Simulation summary

decomposition of surface-bound SiH2Cl2 to surface-bound SiH2Cl and Cl on Si-terminated NiSi2(111) bearing an Cl precoverage of 8.7 per nm², surface cell area 1.15 nm²
functional: rev-vdW-DF2
remark: the barrier may be too high, as the path starts above the reactants' lowest state; the surface itself rearranges; the layer rearranges into a higher form than its reference, and a lower one may exist
Cl-Si bond length in the transition state (breaking bond): 2.62 Å
magnitude of the imaginary vibrational wavenumber at the saddle point, slab kept rigid: 210 1/cm
net charge on the adsorbate at the saddle point (Bader partitioning): -0.16 e
ZPVE correction to the forward barrier height: -0.02 eV

a rearranged form of fluorinated α-Al2O3(1-102), with terminal F and bridging F, after replacing 3.3 O per nm² by 2 F each, 1.22 nm² cell
functional: r²SCAN+rVV10
remark: a rebuilt layer, which a real surface needn't reach
E_HOMO of the slab's top half (vs. vacuum level): -8.85 eV
E_LUMO − E_vac for the upper half of the slab: -2.62 eV

EtSH adsorbed on amorphous Si3N4 with 4.3 F and 4.3 NH per nm², molecularly adsorbed at 0.86 per nm²
functional: ωB97M-V//r²SCAN+rVV10
remark: not checked against measurements; one small patch, and a learned potential made the glass; the surface is metastable, as it has a lower form
adsorption energy, negative when adsorption is favourable: -0.62 eV

otherwise clean InP(111)A-2×2, reaction C2H5* + H* → C2H6(g) (recombinative desorption) at two bonded surface atoms (In-C2H5 and P-H), 1.80 nm² cell
functional: rev-vdW-DF2//r²SCAN+rVV10
remark: not checked against measurements
net reaction energy to the desorbed, separated products: -0.40 eV
E_rxn, adsorbed final state, no desorption: -0.59 eV
E_des of the gaseous product: 0.19 eV

wurtzite ZnO(10-10) face after fluorination to 11.9 F atoms per nm², surface Zn atom (bonded to O and 2 F, and to N of the adsorbate; 0.1 Å below the adsorbate-free surface's top heavy atom) beside intact adsorbed SiMe3(NMe2), adsorbate coverage of 0.75 per nm²
functional: r²SCAN+rVV10
remark: the surface is metastable, as it has a lower form; a bond of the surface opens
bonded Zn–O distance: 1.92 Å
shortest Zn–F bond length: 1.95 Å
longest Zn–F bond length: 1.98 Å
zinc–nitrogen bond distance to the adsorbate: 2.02 Å

(2×1)-reconstructed Si0.5Ge0.5(100) with each dimer atom capped by a single H, N atom (in C6H18N3Sn; bonded to 2 C and Sn; one of 3 alike) of the adsorbed product of the step Si-H* + Sn(NMe2)4 → Si-Sn(NMe2)3* + HNMe2, adsorbate coverage of 0.82 per nm²
functional: r²SCAN on r²SCAN+rVV10 geometries
remark: one random arrangement of the alloy; the product may have lower forms
Q_Bader of N (ground state): -1.27 e
Bader charge on N in the core-hole state, including the charge of the hole: -1.19 e
increase in the adsorbate's Bader electron population with the core hole (an overestimate of the charge transfer): 0.30

Ga2O3 with an amorphous structure, Ga atom (bonded to 4 O; 3.31 Å from the defect) at interstitial H (charge -1; as a hydroxyl; nearest metals Ga at 2.4 Å, Ga at 2.4 Å, Ga at 2.9 Å, Ga at 3.3 Å and Ga at 3.4 Å)
functional: LAK on r²SCAN geometries
remark: such values missed their lab check; a learned potential made the glass; metals trap two of the electrons; includes a lasting rearrangement of the glass
⁷¹Ga C_Q: 9.7 MHz

AlHCl* → AlCl* + H* on D0₂₃-ZrAl3(110), Al-terminated
functional: harmonic transition-state theory on r²SCAN+rVV10//rev-vdW-DF2
remark: the same calculation in rev-vdW-DF2 missed its lab check on barriers
log₁₀ of the forward rate constant kf (s⁻¹) at 200 °C: 10.5
log₁₀ of the forward rate constant kf (s⁻¹) at 300 °C: 11.0
log₁₀ of the forward rate constant kf (s⁻¹) at 400 °C: 11.4
log10 of the reverse rate constant in s⁻¹ at 300 °C, per site at unit coverages: 11.1

clean (100)-oriented TiN surface, C atom (in C2H5Zn; bonded to 3 H and C) of the adsorbed product of the step ZnEt2 → ZnEt* + Et*, adsorbate coverage of 0.86 per nm²
functional: r²SCAN+rVV10
remark: the product may have lower forms
shortest C–H bond length: 1.09 Å
longest C–H bond length: 1.11 Å
carbon–carbon bond length: 1.53 Å
height h above the top non-H atom of the adsorbate-free slab: 3.0 Å

wurtzite GaN [P63mc], F on N's site next to Mn on Ga's site, charge +1, spin 5/2, about Cs symmetry, nucleus: Ga with 4 N at 1.92 to 1.96 Å, 3.12 Å from the atom with the most spin, mean of 2 alike
functional: DD-PBE0 on HSE06 geometries
e²qQ/h for ⁶⁹Ga: -6.71 MHz
integrated spin magnetization in the atom's Voronoi volume: 0.008 electrons

a-Ga-Zn-O (cation ratio Ga:Zn = 5:1), O atom (bonded to 3 Ga and 1 Zn; 3.13 Å from the defect) at interstitial H (charge -1; as a hydroxyl; nearest metals Ga at 2.4 Å, Ga at 2.5 Å, Ga at 2.6 Å, Ga at 2.6 Å and Ga at 2.9 Å)
functional: LAK on r²SCAN geometries
remark: such values missed their lab check; a learned potential made the glass; metals trap two of the electrons; includes a lasting rearrangement of the glass
¹⁷O C_Q: 2.14 MHz

GeCl3F + HF → GeCl2F2 + HCl TS (protolysis, gas phase), via the spin-singlet route
functional: ωB97X-D3(BJ)
length of the forming H–Cl bond: 1.58 Å
Mayer bond order of the developing hydrogen–chlorine bond: 0.46

HO2⁻-mediated cleavage of the Si-N bond of the silicon nitride cluster model Si(NHSiH3)(NH2)2-NHSiH3 in water, the O-O bond of HO2⁻ staying intact, explicit solvation by 3 further H2O, 1 mol dm⁻³ etchant, by an associative mechanism
functional: ωB97M-V/SMD//B3LYP-D4
remark: this method missed its lab check
ΔG(separated reactants → reactant complex) at 25 °C: 22.2 kJ mol⁻¹
Gibbs free energy change for forming the intermediate adduct from the separated reactants at 25 °C: 39.1 kJ mol⁻¹
Gibbs free energy of TS2 (Si–N bond cleavage with H transfer) relative to the separated reactants at 25 °C: 57.1 kJ mol⁻¹
G_rel of the product complex (25 °C, reference: infinitely separated reactants): -18.2 kJ mol⁻¹

amorphous In-Ga-Zn oxide (In:Ga:Zn = 4:1:1), O atom (bonded to 1 In, 2 Ga and 1 Zn at 1.89 to 2.44 Å), defect-free, quenched sample 6
functional: LAK on r²SCAN geometries
remark: such values missed their lab check; a learned potential made the glass
¹⁷O C_Q: 1.67 MHz

orthorhombic HfO2 (hafnia) [Pca2_1, no. 29], hydrogen interstitial paired with hafnium-site lanthanum, charge -1, spin 1/2, about C1 symmetry, nucleus: Hf with 7 O at 2.00 to 2.29 Å and 1 H at 2.21 Å, 2.21 Å from the atom with the most spin
functional: DD-PBE0 on HSE06 geometries
remark: this charge is never the stable one; the electron may be partly the host's own; the isotropic part lacks core polarization
isotropic hyperfine coupling constant of ¹⁷⁷Hf: 7.67 MHz
¹⁷⁷Hf anisotropic hyperfine parameter b (A∥ = a + 2b): 6.48 MHz

wurtzite-type Al0.67Sc0.33N(0001) capacitor with Ti-terminated TiN(111) electrodes at zero bias, 8 cation layers, zigzag-chain ordered alloy, rock-salt TiN lattice-matched to the film, abrupt monodomain, interfacial electrode metal plane at the top interface substituted by Ru, polarization directed away from the top interface
functional: HSE06 band edges on the r²SCAN+rVV10 line-up
remark: this method missed its lab check; the electrode is strained by up to 5.6%; an electrode reconstructed
Φn (P pointing away from the interface): 2.03 eV
electron barrier height for polarization directed toward the interface: 2.00 eV
hole barrier Φh at the interface with negative bound polarization charge: 2.20 eV
Schottky barrier for holes ΦBp (P toward the contact): 2.23 eV